Computed values

At the LC-ωPBE-D3(BJ)/SMD//B3LYP-D4 level, the In(OH)₂(H₂O)-PH₂ + H₂O₂ reaction in water (In–P bond oxidation, cluster model of InP) (1 further explicit water, etchant at 1 mol/L, multistep oxidation) (remark: this method missed its lab check; includes the metal's uptake of water; the metal may hold too few waters) shows a free energy of the pre-reaction complex with respect to the isolated reactants at 25 °C of 0.3 kJ/mol, a Gibbs energy of the first transition state relative to the separated reactants (P-O forms, O-O breaks and H transfer, 25 °C) of 141.9 kJ/mol, a Gibbs energy of the first intermediate relative to the separated reactants, with the bond whole and no new group other than water on the metal after the oxidant has split, 25 °C of -321.5 kJ/mol, a Gibbs energy of the In–O bond-forming transition state (TS2) at 25 °C measured from the reactants at infinite separation of -314.4 kJ/mol, a Gibbs energy of the second intermediate relative to the separated reactants (with the bond whole and a new group other than water on the metal after the oxidant has split, 25 °C) of -321.9 kJ/mol and a Gibbs energy of the third intermediate relative to the separated reactants (with the bond whole and a new group other than water on the metal after the oxidant has split, 25 °C) of -302.6 kJ/mol.

At the HSE06 level, a lithium–silicon defect pair (Li_{Zn}–Si_{Ga}) in IGZO (P2/m) (with its cations ordered, net spin 1 μB at charge +1 and 0 μB at charge 0) (remark: from an extrapolated curve; such values missed their lab check) shows a Franck–Condon relaxation energy in charge state +1 after a vertical transition from charge state 0 of 1.29 eV and a S (q = +1, from the q = 0 geometry) of 46.